Simulation summary

reaction Mo(CH2CHCH2)Cp(CO)2(g) + 9 H2O2(g) → Mo(s) + 10 CO2(g) + 14 H2(g)
functional: ωB97M-V with measured sublimation enthalpies
remark: this method missed its lab check
enthalpy change of the reaction at 298 K: -26.36 eV